First-principles data

| Crystal | Case | Functional | Remark | Result |
|---|---|---|---|---|
| cyclo[C(C(CH)(CH3))CHCHC(CH3)CHCH](ads) → cyclo[C(C(CH)(CH3))CHCHC(CH2)CHCH](ads) + H(ads) on Ru(10-11) | - | rev-vdW-DF2 | - | dTS(C-H), breaking bond 1.43 Å; ν_imag of the transition state (magnitude, slab frozen) 767 cm^-1; total net Bader charge of the adsorbed species in the TS geometry -0.87 e; change in forward activation energy on including zero-point energy -0.20 eV |
| the reaction Mo(acac)3* + O* → Mo(CH3C(O)CC(CH3)O)(acac)2* + OH* on Mo(110) | acac: acetylacetonate | rev-vdW-DF2 | the barrier may be too low, as DFT didn't follow the whole path | dTS(C-H), breaking bond 1.63 Å; hydrogen-oxygen distance in the activated complex (bond being formed) 1.10 Å; ν_imag of the transition state (magnitude, slab frozen) 340 cm^-1; total net Bader charge of the adsorbed species in the TS geometry -3.40 e; change in forward activation energy on including zero-point energy -0.12 eV |
| cyclo[CH(CH3)CH2CH2CH2CH2]* + * → cyclo[C(CH3)CH2CH2CH2CH2]* + H* over Ir(111) | - | rev-vdW-DF2 | - | dTS(C-H), breaking bond 1.57 Å; ν_imag of the transition state (magnitude, slab frozen) 845 cm^-1; total net Bader charge of the adsorbed species in the TS geometry 0.12 e; change in forward activation energy on including zero-point energy -0.12 eV |
| the reaction CHCHC* → CCHC* + H* on Rh(211) | - | rev-vdW-DF2 | - | dTS(C-H), breaking bond 1.56 Å; ν_imag of the transition state (magnitude, slab frozen) 761 cm^-1; total net Bader charge of the adsorbed species in the TS geometry -0.60 e; change in forward activation energy on including zero-point energy -0.17 eV |